First-principles data

When a 6-atom Ni cluster on CH3-terminated Si(111), with one CH3 per top-layer Si atom (lowest form found, unreacted with the surface) is calculated with HSE06+D3(BJ)//r2SCAN+rVV10 (remark: the same calculation in r2SCAN+rVV10 missed its lab check; an atom lies within the surface; may include a change of the surface itself; the lowest form lies wholly beneath the top layer; a much lower form may have been missed; a larger cell may hold a lower, longer shape; the flat form isn't level), the energy gain per atom on clustering of isolated adatoms (positive if clustering is favorable) is 0.30 eV.